Computed values

cubic indium(III) phosphide (F-43m), complex formed by a cadmium atom occupying an indium lattice site and a cadmium atom occupying an indium lattice site, charge -1, spin 1/2, about C2v symmetry, nucleus: In with 4 P at 2.52 to 2.57 Å, 2.52 Å from the atom with the most spin, mean of 2 alike
functional: r2SCAN on HSE06 geometries
remark: probably depends on the cell's size; the isotropic part lacks core polarization; in a test radical the isotropic part was over 25% off the all-electron value
isotropic part of the ¹¹⁵In hyperfine interaction: -59.9 MHz
¹¹⁵In dipolar hyperfine coupling T (A∥ = A<sub>iso</sub> + 2T): -1.81 MHz